Calculated properties

Q: What does GGA-PBE give for an atomically thin sheet of ordered Sn0.25Ge0.75S0.5Se1.5 (remark: doubtful: it includes the strain energy of another functional's geometry)?
A: The ΔE_mix vs. isostructural 2D Sn2SSe3 and 2D Ge2SSe3 is 12.17 meV per atom.